Crystal, Space group, System, Method, Remark, D(E) averaged from about 0.4 eV below to about 0.4 eV above EF [states/eV per atom]
TiCoSi, "P6̄2m, #189", "Hf on the Ti site (Hf_Ti), 1 in 9", PBEsol, "doubtful: the average over energy may be far from the value at the Fermi level itself, and can even change the other way", 0.706
CaMg₈Rh₄, "I4/mmm, #139", "Pd on the Rh site (Pd_Rh), 25% Pd", r2SCAN, "doubtful: the average over energy may be far from the value at the Fermi level itself, and can even change the other way", 0.428
Sr₂AuBi, "P4/mmm, #123", "neutral Au vacancy defect (Vac_Au), 32-atom cell", r2SCAN+SOC, -, 0.324
Zr₄RhGa, "I422, #97", "neutral Rh on the Zr site (Rh_Zr), 24-atom cell", PBEsol, -, 1.029